Computed values

Compound; Symmetry; System; Functional; Remark; Conduction-band effective mass [m0]
Cu2ScAlO4; P-3m1; 1 + 1 superlattice; DFT-PBEsol; -; 0.60
Sn2SSe3; P3m1; -; PBE+D3(BJ); -; 0.28
Ga2Al2P3As; Amm2; (1+1) SL; mBJ; doubtful; 0.30
Zn2Cd2SeTe3; Pmm2; -; DFT-PBEsol; -; 0.05
defect chalcopyrite mercury gallium sulfide; I-4; -; DFT-PBEsol; -; 0.18
InBN2; P3m1; -; DFT-PBEsol; -; 0.17
SnTiZrHfO8; P2; (1+1) SL; DFT-PBEsol; -; 2.92
PbGeZn2O4; P4mm; (2+2) SL; rev-vdW-DF2; -; 0.65
MoTeSe; R3m; -; PBE+D3(BJ); -; 0.53
GaAlAsP; Pm; 1 + 1 superlattice; DFT-PBEsol; -; 0.11
InTlMg2H6; P4/mmm; (2+2) SL; DFT-PBE; doubtful: the gap is so narrow that the bands may be inverted; 0.25
Sn2Ge2SSeTe2; Pm; (2+2) SL; rev-vdW-DF2; doubtful: the gap is so narrow that the bands may be inverted; 0.20